Computed values

Compound & Space group & Functional & Average self-force constant of Ba [N/m] & Average self-force constant of H [N/m] & Average self-force constant of C [N/m] & Average self-force constant of O [N/m] \\
\hline
triclinic C$_{8}$H$_{16}$Ba$_{2}$O$_{14}$ & P$\bar{1}$ & r2SCAN+rVV10 & 107 & 254 & 800 & 462 \\